Calculated properties

crystal  symmetry  case  functional  remark  result
K₂CuCl₄  P4/mmm  using the K₂PdCl₄ cell parameters  optB88-vdW  doubtful: the gap is so narrow that the bands may be crossed or inverted  calculated band gap 0.10 eV
Si₆CGe₅  P3m1  (0001)-plane biaxial strain: +3%, cell clamped out of plane  DFT (PBEsol)  -  calculated band gap 0.00 eV
LaVMo₂  P2/m  -  PET-OMat-S (machine-learned potential)  -  lowest optical phonon at the zone centre (negative if imaginary) 68.22 cm⁻¹
RbKAs₂F₁₂  P1̄  +0.8% (001) biaxial strain  HSE06@PBE  -  calculated band gap 7.77 eV
Zr₂Au₃In₃  Amm2  -  DFT (PBEsol)  -  density 11.86 g/cm³; mean distance to the nearest neighbour 2.911 Å; lattice constant a 4.810 Å; lattice constant b 6.239 Å; lattice constant c 10.44 Å; mean distance from the Zr site to its 12 nearest neighbours 3.026 Å
Pb₂FeNbO₆  Pmm2  using the Ba₂FeNbO₆ cell parameters  DFT (r2SCAN)  -  net moment 0.49 μB per atom
VSn₂S₆  P3̄m1  -1.5% uniaxial strain parallel to [0001]  hybrid DFT (HSE06)  -  largest spin moment on one atom 1.199 μB
RuNi2Cu  P-6m2  -  DFT (PBE)  -  density of states within about 0.2 eV of the Fermi level 1.115 states/eV per atom; mean Fermi velocity 3.106 10⁵ m/s; Drude plasma energy (mean over directions) 5.754 eV; Drude plasma energy (in the basal plane) 5.875 eV; Drude plasma energy (along c) 5.504 eV; resistivity times mean free path, ρλ (mean over directions) 6.752 10⁻¹⁶ Ω m²
wurtzite ZnO  -  +3% (0001) biaxial strain  WC  -  lowest optical phonon at the zone centre (negative if imaginary) 121.0 cm⁻¹
Zr₂TaCo₃  Cm  -  DFT (r2SCAN)  doubtful  net moment 0.20 μB per atom
Cd₄Zn₂S₃Se₃  P3m1  +1.5% (0001) biaxial strain  Stillinger-Weber (force field)  -  energy relative to the unstrained cell 4.609 meV/atom; mean in-plane stress, positive in tension 1.986 GPa
RuRh  R3̄m  -  DFT (r2SCAN)  doubtful: the average over energy may be far from the value at the Fermi level itself, and can even change the other way  density of states within about 0.2 eV of the Fermi level 0.982 states/eV per atom